PBEsol on r2SCAN geometries run on TaSi2 (space group P6222), vacancy-mediated migration of nickel, replacing tantalum, with a tantalum-site vacancy as its partner (remark: not checked against measurements) finished: solute-vacancy binding energy (positive if they attract) = 0.06 eV